First-principles data

formula & space group & theory & magnetization M [Bohr magnetons per atom] \\
\hline
C$_9$H$_{13}$Cl$_2$CuN$_3$ & P$\bar{1}$ & r2SCAN+rVV10 & 0.0 \\
Bi$_2$ZnVO$_6$ & Cm & r2SCAN+U & 0.0 \\
V4O9 & Pnma & r2SCAN+U & 0.2 \\
TiNbO$_4$ & Cm & r2SCAN+U & 0.0 \\
Na$_4$Ce$_3$ThS$_8$ & R$\bar{3}$m & r2SCAN & 0.2 \\
Rh$_3$Pt & Pm$\bar{3}$m & r2SCAN & 0.0 \\
Sr$_5$In$_2$Ga & Pbam & r2SCAN & 0.0 \\
(NH$_4$)$_2$MoF$_6$ & P$\bar{3}$m1 & r2SCAN+U+rVV10 & 0.1 \\
RbNa2(O2)2 & P1 & r2SCAN & 0.1 \\
KCoMnS$_3$ & P2$_1$/m & r2SCAN & 0.0 \\
Na$_2$Ni$_3$F$_8$ & C2/m & r2SCAN+U & 0.5 \\
SrCo4Zn8 & I4/mmm & r2SCAN & 0.4 \\
BaTi$_3$(BO$_3$)$_4$ & C2 & r2SCAN+U & 0.0 \\
Sc$_2$Fe$_2$GeSiC & Cm & r2SCAN & 0.0 \\
HfMn2Co9 & R-3m & r2SCAN & 1.9 \\
La$_2$Fe$_{17}$C$_2$ & C2/m & r2SCAN & 2.0 \\
Bi$_2$RuO$_6$ & C2/m & r2SCAN & 0.0 \\
Li$_2$Fe$_2$Mo$_3$O$_{12}$ & Pbcn & r2SCAN+U & 0.0 \\
CaMn$_6$P$_4$ & P$\bar{6}$m2 & r2SCAN & 0.0 \\
ordered Hf$_{0.5}$Ti$_{0.5}$Fe & Cmcm & r2SCAN & 0.0 \\
C8H7Co2O6P & Cc & r2SCAN+rVV10 & 0.0 \\
Y$_3$RhGe$_2$ & Pnma & r2SCAN & 0.1 \\
C$_{16}$H$_{28}$CoN$_{10}$O$_{10}$ & P$\bar{1}$ & r2SCAN+rVV10 & 0.0 \\
YCo$_2$Ga$_2$ & P4/nmm & r2SCAN & 0.0 \\
NiRhPd$_4$ & C2/m & r2SCAN & 0.6 \\
Tl2MgMnCl6 & P21/c & r2SCAN+U+rVV10 & 0.0 \\
Fe$_3$Ni$_3$P$_2$ & C2 & r2SCAN & 0.0 \\
CsMnFe$_2$Br$_8$ & Cm & r2SCAN+U+rVV10 & 0.3 \\
HgNp$_2$Cl$_7$ & Cmmm & r2SCAN+rVV10 & 0.0 \\
KCdPdF6 & Imma & r2SCAN & 0.0 \\
RuK$_{2}$Cl$_{4}$F$_{2}$ & C2/m & r2SCAN & 0.0 \\
TlPd(SO$_4$)$_2$ & P$\bar{1}$ & r2SCAN & 0.0 \\